orthorhombic Y2GeAs (space group Cmcm, #63) / r2SCAN / ΔH_f -1.38 eV/atom